Simulation summary

DD-r²SCAN predicts that Ge-site Cr (Cr_Ge) in argutite (GeO2) (lowest formation energy configuration for each q) (remark: not checked against measurements) has a (0/+1) CTL above the VBM of 0.42 eV, a pressure coefficient of ε(+1/0) − EV of 3 meV/GPa and a ∂(E_CBM − ε(+1/0))/∂P of 49 meV/GPa.